Relaxed structures from a DFT study of a Si vacancy near the interface of Si2N2O on Si(001)

They can include metastable forms and reference structures, such as a clean host or a free molecule. Learned potentials proposed many of the starting structures, and made any amorphous part.

A periodic cell (H8N50O25Si160, charge +2), relaxed in r2SCAN:
243
Lattice="11.5491 0 0 0 11.5491 0 -0.0578 0.2343 28.0609" pbc="T T T"
O 7.354 7.471 0.115
N 11.324 0.226 0.165
N 3.488 3.323 0.36
Si 6.551 11.473 0.649
Si 9.488 3.905 0.707
Si 1.373 0.323 0.877
Si 5.884 7.595 0.857
Si 1.374 7.731 0.906
Si 9.7 0.095 0.968
Si 5.065 3.651 0.97
Si 10.478 7.804 0.993
Si 2.071 3.973 1.164
Si 1.889 9.81 2.033
Si 9.621 5.862 2.072
Si 5.98 9.639 2.086
Si 5.79 1.737 2.163
Si 9.517 2.057 2.236
Si 5.591 5.684 2.197
Si 9.764 9.678 2.244
Si 1.92 5.946 2.367
Si 1.687 2.018 2.456
Si 3.91 9.743 3.283
Si 7.65 5.805 3.447
Si 3.808 1.719 3.549
Si 7.625 1.995 3.592
Si 11.466 5.768 3.594
Si 7.794 9.6 3.564
Si 0.096 9.734 3.617
Si 11.342 2.05 3.737
Si 3.826 5.908 3.679
Si 3.833 3.789 4.88
Si 7.671 3.935 4.903
Si 7.688 7.694 4.911
Si 11.529 7.758 4.914
Si 3.865 7.94 4.91
Si 7.693 11.577 4.88
Si 11.493 0.078 4.985
Si 11.468 3.947 5.05
Si 5.742 3.95 6.247
Si 1.922 3.909 6.261
Si 9.538 3.942 6.34
Si 9.604 7.741 6.296
Si 1.923 7.784 6.255
Si 5.77 7.799 6.284
Si 1.756 0.113 6.434
Si 5.875 0.09 6.352
Si 9.562 11.596 6.367
Si 5.737 2.049 7.627
Si 1.947 5.837 7.609
Si 5.726 5.85 7.638
Si 9.573 2.005 7.669
Si 1.931 2.054 7.686
Si 9.586 5.841 7.695
Si 1.932 9.685 7.653
Si 5.733 9.711 7.657
Si 9.575 9.665 7.683
Si 3.847 2.029 9.032
Si 7.661 2.001 9.031
Si 11.507 1.998 9.019
Si 0.015 5.803 8.975
Si 3.822 5.822 9.018
Si 7.645 5.837 9.024
Si 3.831 9.723 9.048
Si 11.525 9.707 9.021
Si 7.66 9.733 9.056
Si 0.017 7.723 10.315
Si 3.824 7.752 10.342
Si -0.013 0.094 10.376
Si 3.836 0.13 10.389
Si 7.65 0.118 10.418
Si 0 3.915 10.405
Si 3.818 3.92 10.435
Si 7.651 3.915 10.418
Si 7.632 7.764 10.356
Si 9.614 7.744 11.623
Si 9.611 0.105 11.736
Si 1.913 0.166 11.741
Si 5.718 7.73 11.718
Si 1.918 7.762 11.702
Si 5.725 0.131 11.792
Si 1.895 3.898 11.827
Si 5.733 3.884 11.807
Si 9.611 3.89 11.76
Si 1.903 9.741 12.962
Si 5.693 9.677 12.998
Si 9.622 9.655 12.953
Si 5.749 5.821 13.125
Si 1.921 5.873 13.121
Si 9.572 5.867 13.051
Si 9.655 1.986 13.182
Si 1.889 1.999 13.274
Si 5.721 2.014 13.27
Si 7.666 9.539 14.214
Si 3.77 9.698 14.348
Si -0.001 9.826 14.286
Si 11.492 5.991 14.389
Si 7.734 1.939 14.537
Si 3.851 5.802 14.519
Si 7.68 5.778 14.473
Si 3.788 1.986 14.721
Si 11.515 2.041 14.698
Si 7.66 11.366 15.599
Si 7.599 7.748 15.742
Si 3.775 7.804 15.726
Si -0.025 7.995 15.668
Si 7.825 3.89 15.91
Si -0.003 4.19 15.85
Si 3.795 11.44 15.918
Si 11.435 11.494 15.945
Si 3.807 4.003 16.093
Si 9.558 8.217 16.915
Si 5.845 10.689 16.901
Si 1.852 7.864 17.088
Si 5.648 8.174 17.072
Si 5.897 3.67 17.235
Si 9.366 11.116 17.176
Si 9.738 4.416 17.328
Si 1.797 4.645 17.333
Si 1.823 11.103 17.264
O 9.289 1.008 17.999
N 1.686 6.303 18.028
N 1.897 9.442 17.979
N 9.103 9.585 18.053
N 6.091 2.194 18.261
H 10.086 3.337 18.276
O 5.317 7.264 18.435
O 1.486 3.502 18.486
Si 9.771 6.575 18.471
N 1.927 0.658 18.603
N 6.311 4.693 18.626
Si 6.158 0.496 18.73
N 8.258 7.148 19.087
Si 1.726 2.204 19.42
Si 5.502 5.974 19.43
Si 8.855 1.458 19.487
Si 6.647 3.263 19.51
Si 8.299 8.842 19.483
N 11.021 7.039 19.646
N 4.859 11.209 19.601
Si 3.317 0.341 19.71
Si 1.116 6.552 19.689
Si 1.652 9.451 19.689
N 7.503 0.475 19.872
H 7.91 6.666 19.911
O 6.815 9.381 19.924
N 3.373 2.05 19.956
N 8.248 3.017 19.968
N 4.106 5.132 19.997
O 0.074 9.649 20.031
N 2.107 7.906 20.34
O 10.129 1.163 20.442
N 2.519 10.626 20.603
Si 4.119 3.407 20.663
Si 10.845 8.394 20.726
Si 5.511 10.002 20.745
O 5.711 3.115 20.845
N 1.339 5.307 20.784
O 6.272 6.466 20.837
N 0.811 2.483 20.939
N 9.225 8.775 20.947
Si 2.999 5.465 21.246
N 4.729 8.581 21.434
Si 7.497 0.328 21.588
Si 10.848 2.061 21.59
Si 8.438 3.263 21.686
O 10.05 3.491 21.791
Si 1.339 3.897 21.786
Si 3.078 8.122 21.809
N 3.058 3.87 21.879
N 6.03 11.125 21.984
H 7.694 4.434 22.132
Si 5.909 7.444 22.113
O -0.022 8.181 22.19
Si 2.421 10.771 22.277
N 8.717 10.968 22.335
N 8.041 1.763 22.487
N 3.051 6.574 22.522
Si 8.682 9.285 22.485
O 3.612 11.726 22.716
N 7.166 8.469 22.755
O 1.072 11.409 22.845
N 2.594 9.253 22.988
Si 5.133 0.311 23.212
N 10.755 1.416 23.216
Si 9.142 0.708 23.401
N 5.178 2.022 23.387
H 6.054 2.525 23.395
N 0.806 4.258 23.443
N 5.377 6.383 23.477
H 6.768 8.834 23.622
Si 11.098 8.065 23.749
Si 0.813 1.074 23.886
O 7.933 6.037 23.89
N 9.733 9.115 23.92
N 2.203 2.112 23.96
Si 3.771 5.965 23.992
N 10.526 6.491 23.95
Si 3.879 2.6 24.29
N 3.496 4.305 24.445
Si 11.314 5.094 24.431
Si 6.511 5.966 24.633
Si 2.195 9.356 24.641
Si 1.893 3.663 24.66
Si 9.205 5.933 24.836
N 5.401 11.337 24.811
N 0.879 8.211 24.851
N 8.526 11.553 24.901
N 9.871 4.342 25.023
H 1.787 10.691 24.959
H 5.199 10.393 25.116
O 6.504 4.478 25.281
Si 9.21 10.023 25.281
N 3.203 6.768 25.42
O 0.571 0.712 25.455
O 3.459 9.287 25.74
O 6.425 7.119 25.792
N 0.653 5.534 25.9
Si 1.505 6.977 25.877
N 4.128 2.067 25.967
Si 5.413 0.959 26.056
N 6.863 1.937 26.136
O 8.086 9.19 26.131
Si 8.257 0.967 26.349
N 9.791 1.727 26.329
N 1.631 3.235 26.336
O 8.912 6.675 26.258
O 10.415 10.48 26.29
Si 9.761 3.42 26.443
Si 10.976 0.468 26.532
Si 6.87 3.595 26.612
Si 7.7 7.703 26.609
Si 3.552 7.934 26.644
Si 2.941 2.424 27.131
Si 0.79 4.402 27.26
N 8.37 3.871 27.365
N 1.99 7.669 27.399
O 5.44 11.653 27.46
H 10.035 8.18 27.638
N 10.786 3.961 27.706
O 5.806 4.131 27.664
O 4.704 8.014 27.747
O 2.409 1.011 27.798
N 8.142 0.276 28

A periodic cell (H8N50O25Si160, charge +2), relaxed in r2SCAN:
243
Lattice="11.5491 0 0 0 11.5491 0 -0.0578 0.2343 28.0609" pbc="T T T"
O 6.027 3.135 0.076
O 7.361 7.413 0.093
N 11.299 0.21 0.157
N 3.46 3.325 0.417
Si 9.482 3.953 0.713
Si 6.524 11.448 0.707
Si 5.888 7.538 0.828
Si 1.347 0.334 0.866
Si 1.356 7.821 0.878
Si 9.672 0.106 0.963
Si 10.478 7.842 0.974
Si 2.062 4.151 1.085
Si 4.972 3.42 1.255
Si 1.926 9.851 2.03
Si 1.127 2.289 2.148
Si 9.63 5.907 2.068
Si 5.992 9.557 2.062
Si 9.425 2.087 2.215
Si 5.611 5.617 2.177
Si 9.761 9.698 2.24
Si 1.929 6.065 2.371
Si 5.517 1.516 2.617
Si 3.962 9.803 3.31
Si 7.662 5.821 3.445
Si 11.476 5.838 3.586
Si 3.86 6.021 3.65
Si 7.807 9.622 3.56
Si 0.114 9.788 3.584
Si 7.576 1.966 3.669
Si 11.219 2.109 3.827
Si 4.164 0.28 4.529
Si 7.703 3.962 4.907
Si 7.716 7.715 4.905
Si 0.009 7.821 4.906
Si 3.905 7.994 4.895
Si 7.82 11.566 4.942
Si 0.063 0.109 4.984
Si 3.815 4.139 5.007
Si 11.457 4.046 5.068
Si 2.146 0.251 6.068
Si 5.844 0.101 6.205
Si 1.964 7.864 6.233
Si 9.696 0.071 6.346
Si 1.902 3.961 6.295
Si 5.775 3.957 6.25
Si 5.802 7.84 6.278
Si 9.635 7.788 6.292
Si 9.545 3.985 6.372
Si 2.011 9.845 7.521
Si 1.989 2.036 7.612
Si 5.807 2.027 7.596
Si 1.972 5.933 7.614
Si 5.758 5.897 7.634
Si 5.8 9.769 7.63
Si 9.632 2.025 7.664
Si 9.614 5.896 7.702
Si 9.643 9.708 7.683
Si 0.084 9.765 8.948
Si 0.04 2.024 8.97
Si 7.7 2.036 9.004
Si 3.895 2.055 8.977
Si 0.039 5.843 8.982
Si 3.853 5.846 9.008
Si 7.677 5.868 9.027
Si 3.872 9.763 8.979
Si 7.703 9.77 9.024
Si 0.03 0.126 10.344
Si 3.871 0.156 10.348
Si 0.075 7.795 10.28
Si 3.857 7.803 10.306
Si 7.673 7.815 10.337
Si 7.692 0.149 10.396
Si 0.047 3.925 10.375
Si 3.854 3.93 10.406
Si 7.697 3.931 10.402
Si 9.66 7.765 11.596
Si 9.652 0.128 11.706
Si 1.951 0.186 11.711
Si 9.656 3.912 11.74
Si 1.959 7.782 11.682
Si 5.752 7.755 11.69
Si 5.759 0.153 11.76
Si 1.932 3.917 11.806
Si 5.769 3.904 11.782
Si 9.65 9.679 12.929
Si 1.935 9.763 12.941
Si 9.617 5.887 13.023
Si 5.718 9.702 12.975
Si 5.778 5.84 13.097
Si 1.956 5.891 13.101
Si 5.747 2.029 13.244
Si 9.688 2.002 13.16
Si 1.92 2.014 13.252
Si 7.69 9.547 14.196
Si 3.796 9.707 14.335
Si 0.027 9.835 14.271
Si 7.714 5.788 14.444
Si -0.024 6.004 14.374
Si 7.762 1.949 14.514
Si 3.882 5.814 14.5
Si 3.816 1.997 14.703
Si -0.006 2.051 14.681
Si 7.676 11.376 15.58
Si 3.794 7.81 15.714
Si 7.614 7.75 15.72
Si -0.009 8.005 15.657
Si 0.017 4.199 15.834
Si 7.839 3.898 15.889
Si 3.817 11.449 15.903
Si 11.451 11.502 15.928
Si 3.829 4.013 16.075
Si 9.568 8.221 16.902
Si 5.863 10.687 16.888
Si 1.867 7.867 17.078
Si 5.665 8.167 17.064
Si 5.912 3.67 17.223
Si 9.376 11.114 17.166
Si 9.752 4.419 17.31
Si 1.815 4.645 17.319
Si 1.836 11.101 17.255
O 9.29 1 17.995
N 1.699 6.305 18.016
N 1.909 9.444 17.977
N 9.105 9.586 18.045
N 6.094 2.187 18.251
H 10.093 3.34 18.261
O 5.335 7.261 18.434
O 1.511 3.496 18.472
Si 9.772 6.576 18.456
N 1.937 0.648 18.599
N 6.321 4.688 18.622
Si 6.161 0.488 18.722
N 8.26 7.147 19.084
Si 1.735 2.197 19.408
Si 5.508 5.966 19.428
Si 8.854 1.443 19.482
Si 6.651 3.254 19.5
Si 8.301 8.841 19.479
N 11.026 7.044 19.626
N 4.866 11.194 19.597
Si 3.326 0.332 19.705
Si 1.121 6.554 19.671
Si 1.664 9.45 19.688
N 7.499 0.464 19.87
H 7.918 6.665 19.912
N 3.379 2.038 19.957
N 8.253 3.003 19.954
N 4.108 5.121 19.981
O 6.82 9.367 19.952
O 0.088 9.648 20.044
N 2.118 7.902 20.331
O 10.126 1.145 20.44
N 2.535 10.622 20.61
Si 4.122 3.4 20.653
Si 10.846 8.389 20.717
O 5.715 3.107 20.838
N 1.338 5.304 20.764
Si 5.508 9.99 20.757
N 0.808 2.478 20.922
O 6.257 6.442 20.854
N 9.229 8.784 20.938
Si 2.999 5.458 21.226
N 4.74 8.567 21.465
Si 7.483 0.323 21.587
Si 10.849 2.052 21.578
Si 8.438 3.258 21.668
O 10.05 3.481 21.78
Si 1.335 3.895 21.764
Si 3.079 8.114 21.806
N 3.053 3.864 21.863
N 6.019 11.115 21.999
H 7.697 4.435 22.093
Si 5.908 7.403 22.15
O -0.042 8.14 22.184
Si 2.415 10.76 22.284
N 8.696 10.958 22.336
N 8.034 1.761 22.476
N 3.052 6.563 22.505
Si 8.673 9.271 22.481
N 7.214 8.362 22.797
O 1.066 11.413 22.836
O 3.605 11.682 22.786
N 2.556 9.233 22.98
Si 5.134 0.294 23.245
N 10.746 1.41 23.206
Si 9.133 0.705 23.389
N 5.159 2.012 23.388
H 6.034 2.516 23.359
N 0.794 4.263 23.419
N 5.356 6.349 23.532
Si 11.05 8.025 23.734
H 6.906 8.591 23.744
Si 0.802 1.075 23.878
N 10.423 6.457 23.906
N 9.721 9.111 23.913
N 2.186 2.115 23.955
O 7.798 5.71 24.041
Si 3.738 5.955 23.984
Si 3.859 2.6 24.286
N 3.468 4.301 24.427
Si 11.279 5.089 24.39
Si 1.872 3.666 24.647
Si 2.146 9.334 24.628
Si 6.399 5.946 24.791
N 0.835 8.178 24.827
Si 9.153 5.855 24.851
N 5.415 11.35 24.857
N 8.537 11.555 24.897
N 9.886 4.3 25.03
H 1.7 10.654 24.957
H 5.194 10.412 25.168
Si 9.233 10.034 25.273
N 3.171 6.759 25.412
O 0.567 0.751 25.458
O 6.449 7.287 25.721
O 3.418 9.284 25.724
O 6.171 4.656 25.775
N 0.609 5.545 25.856
Si 1.477 6.976 25.865
N 6.885 1.976 26.045
N 4.118 2.098 25.971
Si 5.42 1.009 26.068
O 8.906 6.684 26.229
O 8.143 9.234 26.189
Si 8.237 0.975 26.331
N 1.633 3.265 26.341
O 10.454 10.484 26.259
N 9.772 1.727 26.355
Si 10.967 0.478 26.523
Si 9.745 3.417 26.46
Si 7.73 7.741 26.602
Si 3.526 7.931 26.631
Si 6.817 3.536 26.793
Si 2.933 2.446 27.144
Si 0.761 4.445 27.215
N 8.366 3.933 27.367
N 1.961 7.675 27.381
O 5.418 0.238 27.522
H 10.024 8.197 27.621
N 10.785 3.956 27.719
O 4.692 7.971 27.724
O 2.4 1.034 27.813
N 8.098 0.315 28.01

A periodic cell (H8N50O25Si160, charge +1, net moment 1 μB), relaxed in r2SCAN:
243
Lattice="11.5491 0 0 0 11.5491 0 -0.0578 0.2343 28.0609" pbc="T T T"
O 7.341 7.589 0.081
N 11.264 0.194 0.186
O 5.884 3.091 0.155
Si 6.69 11.008 0.397
N 1.833 4.602 0.676
Si 9.473 3.945 0.815
Si 5.875 7.626 0.829
Si 1.259 7.736 0.827
Si 1.33 0.095 0.86
Si 9.671 0.084 0.982
Si 10.399 7.832 0.96
Si 2.851 3.207 1.067
Si 5.079 3.591 1.497
Si 1.777 5.803 1.994
Si 1.833 9.655 1.99
Si 9.605 5.912 2.108
Si 9.354 2.052 2.248
Si 5.706 5.755 2.23
Si 5.945 9.62 2.156
Si 9.739 9.683 2.266
Si 1.857 1.647 2.546
Si 3.822 9.867 3.253
Si 3.732 5.943 3.44
Si 5.125 2.242 3.45
Si 11.515 5.747 3.513
Si 7.7 5.873 3.52
Si 11.347 2.02 3.605
Si 0.09 9.742 3.617
Si 7.799 9.657 3.606
Si 7.506 1.999 3.772
Si 3.473 0.551 4.06
Si 4.045 3.998 4.793
Si 3.839 7.933 4.762
Si 0.016 3.913 4.947
Si 0.028 7.739 4.865
Si -0.005 0.113 4.968
Si 7.784 3.998 4.975
Si 7.715 7.749 4.952
Si 7.734 11.582 4.995
Si 2.068 0.222 6.092
Si 2.055 3.899 6.136
Si 1.97 7.828 6.201
Si 5.74 7.831 6.23
Si 5.801 0.113 6.298
Si 9.652 0.055 6.348
Si 9.684 3.957 6.331
Si 5.845 4.067 6.294
Si 9.669 7.762 6.283
Si 2.021 5.842 7.512
Si 2.013 9.804 7.502
Si 1.996 2.048 7.573
Si 5.794 2.083 7.588
Si 5.767 9.743 7.626
Si 9.64 2.017 7.653
Si 5.793 5.937 7.666
Si 9.668 5.862 7.679
Si 9.657 9.685 7.673
Si 0.057 2.027 8.95
Si 0.107 5.829 8.933
Si 0.097 9.752 8.939
Si 7.704 2.039 8.989
Si 3.885 2.061 8.968
Si 3.855 5.849 8.988
Si 7.726 5.877 9.019
Si 3.857 9.749 8.986
Si 7.705 9.733 9.005
Si 0.047 0.124 10.323
Si 3.873 0.156 10.335
Si 0.098 7.769 10.255
Si 3.849 7.786 10.302
Si 7.706 7.799 10.346
Si 7.694 0.135 10.363
Si 0.056 3.927 10.357
Si 3.851 3.936 10.395
Si 7.703 3.934 10.392
Si 9.695 7.767 11.589
Si 5.765 0.144 11.741
Si 9.66 0.123 11.68
Si 1.957 0.185 11.706
Si 9.665 3.916 11.726
Si 5.758 7.745 11.671
Si 1.961 7.785 11.684
Si 1.933 3.92 11.799
Si 5.77 3.902 11.768
Si 9.671 9.679 12.919
Si 1.939 9.764 12.943
Si 9.623 5.887 13.019
Si 5.723 9.691 12.958
Si 9.691 1.997 13.143
Si 5.777 5.838 13.09
Si 1.953 5.892 13.099
Si 1.922 2.014 13.245
Si 5.751 2.023 13.229
Si 7.699 9.547 14.17
Si 3.805 9.707 14.327
Si 0.031 9.842 14.271
Si 7.714 5.789 14.434
Si -0.025 6.005 14.375
Si 7.764 1.947 14.5
Si 3.881 5.816 14.492
Si -0.006 2.049 14.671
Si 3.819 1.992 14.691
Si 7.678 11.368 15.564
Si 3.792 7.811 15.714
Si 7.613 7.755 15.707
Si -0.005 8.008 15.658
Si 0.018 4.197 15.833
Si 7.835 3.896 15.882
Si 3.812 11.447 15.902
Si 11.454 11.505 15.934
Si 3.823 4.013 16.064
Si 9.563 8.225 16.892
Si 5.864 10.684 16.87
Si 1.866 7.871 17.08
Si 5.665 8.166 17.059
Si 9.37 11.117 17.149
Si 5.901 3.674 17.21
Si 9.748 4.418 17.301
Si 1.815 4.644 17.316
Si 1.835 11.107 17.257
O 9.274 1.008 17.977
N 1.706 6.302 18.021
N 1.908 9.448 17.989
N 9.101 9.59 18.043
N 6.069 2.188 18.245
H 10.088 3.348 18.263
Si 9.769 6.577 18.441
O 5.332 7.266 18.441
O 1.517 3.506 18.485
N 1.937 0.66 18.606
N 6.296 4.688 18.622
Si 6.149 0.484 18.699
N 8.259 7.147 19.08
Si 1.733 2.208 19.42
Si 5.496 5.969 19.432
Si 8.838 1.454 19.46
Si 6.624 3.252 19.493
Si 8.298 8.844 19.467
N 11.028 7.04 19.614
N 4.857 11.19 19.584
Si 3.322 0.338 19.704
Si 1.124 6.548 19.672
Si 1.67 9.447 19.697
N 7.487 0.469 19.851
N 8.231 3.011 19.937
H 7.918 6.665 19.908
N 3.371 2.04 19.985
N 4.099 5.124 20.002
O 6.818 9.367 19.964
O 0.098 9.641 20.076
N 2.125 7.897 20.338
O 10.118 1.171 20.417
N 2.542 10.628 20.618
Si 4.11 3.407 20.673
Si 10.842 8.372 20.713
O 5.704 3.104 20.846
N 1.335 5.312 20.787
Si 5.495 9.987 20.75
N 0.804 2.5 20.935
O 6.249 6.439 20.863
N 9.228 8.783 20.928
Si 2.993 5.465 21.248
N 4.741 8.565 21.488
Si 7.461 0.33 21.562
Si 10.834 2.08 21.555
Si 8.416 3.27 21.647
O 10.027 3.503 21.763
Si 1.327 3.91 21.802
Si 3.075 8.113 21.818
N 3.05 3.873 21.895
N 5.995 11.133 21.982
H 7.676 4.445 22.082
Si 5.906 7.386 22.17
O 11.484 8.074 22.179
Si 2.402 10.77 22.288
N 8.671 10.96 22.313
N 8.013 1.769 22.45
N 3.057 6.566 22.529
Si 8.669 9.272 22.464
N 7.225 8.338 22.81
O 1.05 11.431 22.824
O 3.586 11.674 22.844
N 2.523 9.237 22.969
Si 5.13 0.3 23.244
N 10.722 1.429 23.174
Si 9.123 0.719 23.343
H 5.965 2.568 23.308
N 5.129 2.016 23.434
N 0.775 4.292 23.457
N 5.359 6.306 23.557
Si 11.04 8.006 23.733
H 6.947 8.543 23.77
Si 0.759 1.085 23.867
N 9.737 9.133 23.885
N 2.129 2.131 23.981
Si 3.733 5.94 24.01
N 10.401 6.453 23.977
O 7.778 5.655 24.112
Si 3.8 2.581 24.314
N 3.436 4.288 24.49
Si 11.274 5.093 24.468
Si 2.123 9.329 24.619
Si 1.823 3.677 24.718
Si 6.373 5.905 24.849
N 0.836 8.145 24.805
N 5.473 11.336 24.837
Si 9.133 5.842 24.913
N 8.562 11.596 24.862
H 1.634 10.632 24.961
N 9.887 4.309 25.124
H 5.24 10.395 25.13
Si 9.234 10.056 25.237
O 0.492 0.734 25.43
N 3.188 6.772 25.427
O 3.428 9.306 25.679
O 6.413 7.268 25.752
O 6.145 4.646 25.878
N 0.656 5.516 25.921
Si 1.491 6.969 25.866
Si 5.398 0.988 26.049
N 4.023 1.981 25.98
N 6.849 1.972 26.125
O 8.085 9.252 26.078
Si 8.25 1.003 26.276
O 8.867 6.698 26.272
O 10.421 10.481 26.266
N 9.764 1.754 26.411
N 1.544 3.209 26.395
Si 10.946 0.474 26.553
Si 9.753 3.443 26.566
Si 7.702 7.778 26.587
Si 3.508 7.978 26.628
Si 6.772 3.524 26.921
Si 2.74 2.165 27.124
Si 0.809 4.451 27.343
N 1.934 7.75 27.335
N 8.341 3.915 27.465
O 5.437 11.662 27.48
O 2.248 0.669 27.627
H 9.881 8.253 27.636
O 4.663 8.048 27.741
N 10.797 4.003 27.817
N 8.161 11.705 27.891

A periodic cell (H8N50O25Si160, charge -1, net moment 1 μB), relaxed in r2SCAN:
243
Lattice="11.5491 0 0 0 11.5491 0 -0.0578 0.2343 28.0609" pbc="T T T"
O 7.354 7.464 0.085
N 11.331 0.204 0.223
N 1.889 4.543 0.722
Si 6.58 11.482 0.722
Si 9.522 3.941 0.814
Si 1.399 0.102 0.925
Si 5.901 7.581 0.867
Si 1.287 7.719 0.853
Si 9.701 0.107 1.009
Si 10.42 7.83 0.972
Si 2.97 3.174 1.129
Si 5.238 3.551 1.393
Si 1.787 5.769 2.014
Si 1.881 9.639 2.041
Si 9.601 5.909 2.11
Si 5.967 9.596 2.07
Si 9.619 2.068 2.271
Si 5.697 5.7 2.261
Si 9.744 9.681 2.267
Si 5.785 1.488 2.436
Si 2.125 1.607 2.68
Si 3.903 9.78 3.286
Si 11.504 5.73 3.521
Si 3.708 5.885 3.463
Si 7.687 5.86 3.524
Si 0.015 2.013 3.619
Si 7.736 1.953 3.62
Si 7.774 9.627 3.574
Si 0.091 9.722 3.619
Si 3.833 0.421 4.251
Si 3.801 7.877 4.77
Si 7.691 3.926 4.89
Si 3.79 4.01 4.874
Si 0.007 7.723 4.872
Si 7.696 7.738 4.943
Si 7.741 11.577 4.938
Si 0.009 0.088 4.978
Si 11.51 3.907 4.971
Si 5.646 0.165 6.02
Si 2.073 0.14 6.082
Si 5.731 3.967 6.196
Si 1.934 7.805 6.225
Si 5.705 7.801 6.207
Si 1.914 3.928 6.256
Si 9.579 3.912 6.291
Si 9.636 7.74 6.28
Si 9.63 11.583 6.317
Si 5.737 2.015 7.52
Si 1.94 9.783 7.527
Si 5.689 9.801 7.487
Si 1.934 1.982 7.567
Si 9.597 1.988 7.637
Si 1.935 5.862 7.588
Si 5.73 5.87 7.591
Si 9.61 5.823 7.652
Si 9.617 9.672 7.658
Si 0.007 2.007 8.948
Si 3.842 2.037 8.934
Si 7.639 2.015 8.941
Si 3.829 9.743 8.942
Si 7.616 9.746 8.921
Si 0.017 5.821 8.966
Si 3.825 5.83 8.978
Si 7.655 5.844 8.975
Si 0.035 9.721 8.955
Si -0.004 0.106 10.323
Si 3.836 0.141 10.313
Si 7.646 0.12 10.331
Si 0.024 7.758 10.28
Si 3.83 7.784 10.275
Si 7.636 7.801 10.278
Si 0.006 3.904 10.361
Si 3.817 3.911 10.375
Si 7.655 3.907 10.359
Si 9.61 7.766 11.575
Si 5.727 0.134 11.725
Si 9.606 0.112 11.667
Si 1.921 0.174 11.691
Si 9.61 3.903 11.716
Si 5.725 7.743 11.657
Si 1.93 7.776 11.659
Si 1.9 3.909 11.786
Si 5.734 3.89 11.754
Si 9.621 9.675 12.915
Si 1.91 9.755 12.931
Si 9.574 5.883 13.004
Si 5.696 9.687 12.954
Si 9.65 1.988 13.135
Si 5.747 5.831 13.076
Si 1.927 5.887 13.084
Si 1.893 2.005 13.235
Si 5.721 2.015 13.219
Si 7.666 9.555 14.181
Si 3.776 9.705 14.322
Si -0.001 9.836 14.257
Si 7.679 5.79 14.432
Si 11.491 6.007 14.355
Si 7.733 1.945 14.499
Si 3.854 5.813 14.487
Si 3.791 1.99 14.686
Si 11.512 2.047 14.66
Si 7.656 11.375 15.578
Si 3.772 7.811 15.711
Si 7.596 7.757 15.711
Si -0.025 8.008 15.652
Si -0.003 4.203 15.823
Si 7.814 3.9 15.877
Si 3.795 11.447 15.901
Si 11.437 11.502 15.928
Si 3.807 4.011 16.068
Si 9.55 8.227 16.9
Si 5.846 10.695 16.887
Si 1.848 7.874 17.082
Si 5.648 8.174 17.055
Si 5.894 3.674 17.216
Si 9.361 11.124 17.156
Si 9.732 4.43 17.298
Si 1.794 4.648 17.318
Si 1.822 11.113 17.261
O 9.279 1.008 18
N 1.686 6.307 18.03
N 1.899 9.453 17.992
N 9.095 9.596 18.049
N 6.079 2.192 18.255
H 10.066 3.355 18.257
O 5.319 7.266 18.431
O 1.492 3.509 18.485
Si 9.768 6.589 18.457
N 1.928 0.667 18.611
N 6.3 4.693 18.621
Si 6.152 0.492 18.723
N 8.261 7.162 19.097
Si 1.723 2.217 19.43
Si 5.496 5.976 19.427
Si 8.844 1.457 19.485
Si 6.634 3.261 19.499
Si 8.298 8.858 19.484
N 11.021 7.049 19.639
N 4.854 11.21 19.606
Si 3.314 0.348 19.716
Si 1.118 6.554 19.69
Si 1.664 9.457 19.702
N 7.493 0.475 19.878
H 7.914 6.68 19.921
N 3.367 2.055 19.979
N 8.236 3.016 19.957
N 4.103 5.133 20.005
O 6.813 9.383 19.957
O 0.088 9.653 20.061
N 2.116 7.909 20.349
O 10.123 1.176 20.441
N 2.528 10.638 20.626
Si 4.115 3.412 20.681
Si 10.841 8.394 20.73
O 5.709 3.114 20.844
N 1.337 5.313 20.796
O 6.261 6.465 20.839
Si 5.502 10.009 20.765
N 0.805 2.503 20.949
N 9.228 8.807 20.947
Si 2.997 5.472 21.255
N 4.735 8.581 21.466
Si 7.477 0.34 21.598
Si 10.838 2.081 21.59
Si 8.418 3.271 21.673
O 10.029 3.506 21.781
Si 1.338 3.907 21.823
Si 3.077 8.123 21.828
N 3.059 3.881 21.899
N 6.008 11.141 21.998
H 7.673 4.445 22.099
Si 5.912 7.422 22.139
O 11.5 8.137 22.194
Si 2.412 10.782 22.303
N 8.69 10.98 22.355
N 8.024 1.778 22.484
N 3.061 6.574 22.532
Si 8.683 9.294 22.497
N 7.203 8.407 22.786
O 1.064 11.442 22.846
O 3.603 11.704 22.808
N 2.559 9.252 22.989
N 10.734 1.437 23.208
Si 5.138 0.321 23.26
Si 9.127 0.732 23.412
N 5.129 2.039 23.411
H 6 2.551 23.453
N 0.798 4.28 23.464
N 5.382 6.338 23.494
H 6.898 8.621 23.737
Si 11.079 8.046 23.76
Si 0.782 1.097 23.901
O 7.891 5.877 23.948
N 9.743 9.139 23.924
N 2.147 2.148 23.995
Si 3.769 5.948 24.011
N 10.493 6.479 23.99
Si 3.82 2.581 24.341
N 3.468 4.3 24.496
Si 11.311 5.093 24.477
Si 6.479 5.967 24.715
Si 2.178 9.345 24.653
Si 1.852 3.701 24.758
N 0.875 8.175 24.831
N 5.485 11.363 24.843
Si 9.182 5.893 24.874
N 8.567 11.607 24.926
H 1.713 10.664 24.966
N 9.89 4.337 25.102
H 5.379 10.401 25.136
Si 9.242 10.069 25.294
N 3.225 6.792 25.411
O 0.531 0.721 25.454
O 6.378 4.597 25.567
O 6.445 7.264 25.708
O 3.462 9.306 25.723
N 0.746 5.477 25.9
Si 1.532 6.966 25.867
N 4.052 1.974 25.983
Si 5.431 0.98 26.107
N 6.876 1.983 26.15
O 8.109 9.241 26.128
O 8.885 6.691 26.252
O 10.446 10.493 26.304
Si 8.273 1.01 26.396
N 9.814 1.765 26.413
N 1.6 3.19 26.426
Si 10.99 0.486 26.597
Si 9.787 3.457 26.555
Si 7.71 7.758 26.6
Si 3.546 7.961 26.653
Si 6.831 3.592 26.799
Si 2.803 2.156 27.166
Si 0.875 4.427 27.374
N 1.967 7.715 27.351
N 8.375 3.907 27.465
O 5.467 11.7 27.512
H 9.92 8.212 27.637
O 2.299 0.666 27.672
O 4.702 7.971 27.746
N 10.833 4.053 27.787
O 5.684 3.806 27.886
N 8.163 0.284 28.009
